Compound & Space group & System & Method & Result \\
\hline
W5SiN6 & P3m1 & - & r²SCAN & density of electronic states g(E) within roughly 0.4 eV on either side of the Fermi level 0.481 states/eV per atom; VRH shear modulus G 80.30 GPa; isotropic Young's modulus in the Voigt–Reuss–Hill (VRH) scheme 221.8 GPa; elastic stiffness constant C11 393.4 GPa; elastic stiffness constant C12 268.9 GPa; elastic stiffness constant C13 223.5 GPa \\
Mo3TaSe6Te2 & Cm & +1% uniaxial strain along [100] & rev-vdW-DF2 & density of electronic states g(E) within roughly 0.4 eV on either side of the Fermi level 0.388 states/eV per atom \\
CdSn2Te3 & C2/c & - & vdW-DF-cx & density of electronic states g(E) within roughly 0.4 eV on either side of the Fermi level 0.179 states/eV per atom \\
V2Sn3S3Se7 & P3m1 & - & rev-vdW-DF2 & density of electronic states g(E) within roughly 0.4 eV on either side of the Fermi level 0.491 states/eV per atom; spin polarization near EF 63.97 %; maximum spin magnetic moment on a single atom 1.363 μ_B \\
Ti3Nb2S2Se8 & P3m1 & - & MVS & density of electronic states g(E) within roughly 0.4 eV on either side of the Fermi level 0.407 states/eV per atom \\
Cu12In3Sn & P4/mmm & - & vdW-DF2 & density of electronic states g(E) within roughly 0.4 eV on either side of the Fermi level 0.292 states/eV per atom \\
MoNbTe4 & P-3m1 & - & optB88-vdW & density of electronic states g(E) within roughly 0.4 eV on either side of the Fermi level 0.473 states/eV per atom \\
TiTa2O6 & C2/m & C2/m order with 67% unlike pairs & LDA & density of electronic states g(E) within roughly 0.4 eV on either side of the Fermi level 0.522 states/eV per atom; spin polarization near EF 15.31 %; maximum spin magnetic moment on a single atom 0.686 μ_B \\
Ni3TaGe2 & P63/mmc & - & OFR2 & density of electronic states g(E) within roughly 0.4 eV on either side of the Fermi level 0.581 states/eV per atom \\
Nb5TaC3Te6 & Cm & - & HSE06+D3(BJ) & density of electronic states g(E) within roughly 0.4 eV on either side of the Fermi level 0.216 states/eV per atom \\
Ru3CoCu6Al2 & Cm & +3% uniaxial strain along [010] & r²SCAN & density of electronic states g(E) within roughly 0.4 eV on either side of the Fermi level 0.546 states/eV per atom; spin polarization near EF -10.46 %; maximum spin magnetic moment on a single atom 2.054 μ_B \\
Cu2AgMn & R-3m & - & GGA-PBEsol & density of electronic states g(E) within roughly 0.4 eV on either side of the Fermi level 0.434 states/eV per atom; maximum spin magnetic moment on a single atom 3.677 μ_B \\
Ti5Co6Mo & Cmmm & - & GGA-PBEsol & density of electronic states g(E) within roughly 0.4 eV on either side of the Fermi level 1.091 states/eV per atom; spin polarization near EF 5.30 %; maximum spin magnetic moment on a single atom 1.101 μ_B \\
AlGa2N2As & P63mc & - & HSEsol & density of electronic states g(E) within roughly 0.4 eV on either side of the Fermi level 0.126 states/eV per atom \\
Ag10TiHf & I4/mmm & +1% uniaxial strain along [001] & r²SCAN & density of electronic states g(E) within roughly 0.4 eV on either side of the Fermi level 0.551 states/eV per atom; energy difference ΔE with respect to the unstrained lattice 0.358 meV per atom; longitudinal stress in uniaxial tension (+) or compression (−) 0.524 GPa \\
Ni8Y2SiGe & Immm & - & MVS & density of electronic states g(E) within roughly 0.4 eV on either side of the Fermi level 0.642 states/eV per atom \\